formula, symmetry, system, method, density of states within about 0.2 eV of the Fermi level [states/eV per atom]
TiHfN (010) surface, Cmmm, film thickness 11.2 Å, GGA-PBEsol, 0.817
ordered Hf0.5Zr0.5N, C2/m, -, GGA-PBEsol, 0.301
NbTaN, P4/nmm, -, GGA-PBE, 0.534
TaZrCN (11-20) surface, R3m, film thickness 8.0 Å, GGA-PBE, 0.394
rhombohedral Sb, R-3m, "(0001) surface, 14.7 Å film", LDA, 0.119
AuPt (11-20) surface, P-6m2, film thickness 8.3 Å, GGA-PBE, 0.767
SbVTe4 (100) surface, Pmn2_1, film thickness 7.2 Å, GGA-PBE, 0.585
tantalum hemicarbide (001) surface, Fd-3m, film thickness 6.6 Å, r²SCAN, 0.641